At the rev-vdW-DF2 level, the (101) surface of ScV2 [I4/mmm] (9.0 Å film) (remark: doubtful: it includes the strain energy of another functional's geometry) shows a specific surface energy of 2.02 J/m^2.
According to r2SCAN+rVV10, the (001) facet of Ge3Si3Ta2Ti [C2, monoclinic] (13.3 Å thin film) (remark: doubtful: it includes the strain energy of another functional's geometry) has a specific surface energy of 2.51 J/m^2.
According to rev-vdW-DF2, the (101) facet of Ge3Nb4Ta [I4/mcm, tetragonal] (9.1 Å thin film) (remark: doubtful: it includes the strain energy of another functional's geometry) has a specific surface energy of 2.09 J/m^2.
According to r²SCAN, the (100) facet of AlHf4P [I422, tetragonal] (9.8 Å thin film) has a specific surface energy of 2.51 J/m^2.
According to DFT-LDA, the (001) facet of orthorhombic GeNi [Pnma, orthorhombic] (5.7 Å thin film) (remark: doubtful: it includes the strain energy of another functional's geometry) has a specific surface energy of 1.70 J/m^2.
At the GGA-PBEsol level, the (110) surface of IrRh [Pmmn] (4.4 Å film) shows a specific surface energy of 2.58 J/m^2.
At the r²SCAN level, the (11-20) facet of Cu5NiPt2 [R3m, rhombohedral] (3.9 Å thin film) shows a specific surface energy of 1.94 J/m^2.
At the r²SCAN level, the (10-10) surface of Li3LaAs2 [P-3m1] (18.7 Å film) shows a specific surface energy of 1.15 J/m^2.
According to HSE, the (001) facet of Ba2Ca4Sr3 [C2/m, monoclinic] (8.6 Å thin film) (remark: doubtful: it includes the strain energy of another functional's geometry) has a specific surface energy of 0.39 J/m^2.
At the SevenNet-l3i5 (machine-learned potential) level, the (010) facet of B2Co2Nb [Cmc2_1, orthorhombic] (19.0 Å thin film) shows a specific surface energy of 2.75 J/m^2.
According to HSE, the (10-11) facet of C4Zr5 [R-3m, rhombohedral] (11.5 Å thin film) (remark: doubtful: it includes the strain energy of another functional's geometry) has a specific surface energy of 3.29 J/m^2.
At the PBEsol+D3(BJ) level, the (001) surface of K2MgH4 [I4/mmm] (13.4 Å film) shows a specific surface energy of 0.34 J/m^2.
At the r2SCAN+SOC level, the (101) facet of La4PdRh [P4/mcc, tetragonal] (9.5 Å thin film) (remark: doubtful: it includes the strain energy of another functional's geometry) shows a specific surface energy of 0.74 J/m^2.
According to HISS, the (10-10) facet of C2TiW [P31m, trigonal] (14.8 Å thin film) (remark: doubtful: it includes the strain energy of another functional's geometry) has a specific surface energy of 1.59 J/m^2.
According to MACE-MPA-0 (machine-learned potential), the (110) surface of Ag2SiAs2 [I-42d] (7.2 Å film) has a specific surface energy of 0.41 J/m^2.
At the r²SCAN level, the (001) facet of HKSe3 [P-1, triclinic] (18.9 Å thin film) (remark: doubtful: it includes the strain energy of another functional's geometry) shows a specific surface energy of 0.16 J/m^2.
According to r²SCAN, the (001) facet of Ag4Zn3Zr2 [Fmmm, orthorhombic] (6.7 Å thin film) has a specific surface energy of 1.24 J/m^2.
According to r²SCAN, the (010) facet of Ag2AlMn2S6 [C2/m, monoclinic] (10.1 Å thin film) (remark: doubtful: it includes the strain energy of another functional's geometry) has a specific surface energy of 0.36 J/m^2.
According to HSE, the (100) facet of AgAs2PdSr [P4/nmm, tetragonal] (6.6 Å thin film) (remark: doubtful: it includes the strain energy of another functional's geometry) has a specific surface energy of 0.88 J/m^2.
At the PET-OMat-S (machine-learned potential) level, the (10-10) surface of Pb2CdSe3 [P-3m1] (3.6 Å film) shows a specific surface energy of 0.31 J/m^2.
According to r²SCAN, the (110) facet of Au3TiZn2 [P4/mmm, tetragonal] (10.8 Å thin film) has a specific surface energy of 1.16 J/m^2.
According to BEEF-vdW, the (001) facet of AuSbSn3 [P2_1/c, monoclinic] (5.9 Å thin film) (remark: doubtful: it includes the strain energy of another functional's geometry) has a specific surface energy of 0.30 J/m^2.
According to PET-OMAD-S (machine-learned potential), the (001) facet of AuTa8 [I4/mmm, tetragonal] (6.8 Å thin film) has a specific surface energy of 2.79 J/m^2.
At the WC level, the (100) facet of Pb3SSe2 [P2_1/m, monoclinic] (14.8 Å thin film) (remark: doubtful: it includes the strain energy of another functional's geometry) shows a specific surface energy of 0.47 J/m^2.
According to r2SCAN+D3(BJ)-ATM, the (110) surface of HfZr2Ag [P4/mmm] (6.7 Å film) has a specific surface energy of 1.96 J/m^2.
At the r2SCAN+rVV10 level, the (001) facet of MoO6Ta2 [P4_2/mnm, tetragonal] (12.8 Å thin film) shows a specific surface energy of 2.74 J/m^2.
According to optPBE-vdW, the (110) surface of Ti8Ta [I4/mmm] (18.4 Å film) (remark: doubtful: it includes the strain energy of another functional's geometry) has a specific surface energy of 1.69 J/m^2.
According to r²SCAN, the (100) facet of O6Ta2Zn [Imm2, orthorhombic] (11.3 Å thin film) has a specific surface energy of 1.10 J/m^2.
According to GGA-PBEsol, the (100) surface of Ag2CuSnSe4 [I-42m] (5.7 Å film) has a specific surface energy of 0.56 J/m^2.
At the DFT-LDA level, the (110) facet of HfPdRhSn [F-43m, cubic] (9.2 Å thin film) (remark: doubtful: it includes the strain energy of another functional's geometry) shows a specific surface energy of 1.70 J/m^2.
According to r2SCAN+rVV10, the (100) surface of Ni5Ge [C2/m] (7.4 Å film) (remark: doubtful: it includes the strain energy of another functional's geometry) has a specific surface energy of 2.65 J/m^2.
At the EAM (force field) level, the (010) facet of Co3FePt [P2_1/m, monoclinic] (3.6 Å thin film) shows a specific surface energy of 2.43 J/m^2.